Simulation summary

Q: What does r2SCAN meta-GGA give for a (110)-oriented surface of yttrium silver selenide (Y2AgSe) (Cmcm, #63) (3.9 Å film)?
A: The γ_surf is 1.16 J/m².

Task: estimate the r²SCAN+SOC result for a (11-20)-oriented surface of Pd-Cu-Sn compound PdCu2Sn2 (P-6m2, #187) (4.4 Å film).
Answer: DOS near E_F (about ±0.2 eV) 0.390 states/eV per atom

Q: What does WC give for La2Ir4InGa3 (P-4m2)?
A: The ΔE_f is -0.63 eV/atom.

Task: estimate the r2SCAN meta-GGA result for IrRu3O8 (Immm).
Answer: density 8.260 g/cm3, nearest-neighbor distance averaged over all atoms 1.940 angstrom, unit-cell edge length a 6.247 angstrom, b lattice parameter 6.334 angstrom, c-axis length 6.335 angstrom and mean nearest-neighbour (NN) distance of ruthenium for a coordination number of 6 1.969 angstrom

Task: estimate the HSE06+D3 result for AsSeBr (P21/m).
Answer: unit-cell edge length a 6.482 angstrom, b lattice parameter 3.780 angstrom, c-axis length 6.666 angstrom, density 4.755 g/cm3, nearest-neighbor distance averaged over all atoms 2.568 angstrom and mean nearest-neighbour (NN) distance of selenium for a coordination number of 3 2.552 angstrom

Q: What does DFT (PBEsol) give for CuTi2Si2 (C2/m)?
A: The DOS near E_F (about ±0.4 eV) is 0.567 states/eV per atom.

Task: estimate the DFT (PBEsol) result for the (100) surface of WMo2Ge6 (Fmmm) (7.0 Å film).
Answer: DOS near E_F (about ±0.2 eV) 0.737 states/eV per atom

Q: What does r2SCAN meta-GGA give for Y4BiTe2S (Imma, #74)?
A: The ΔE_f is -1.53 eV/atom.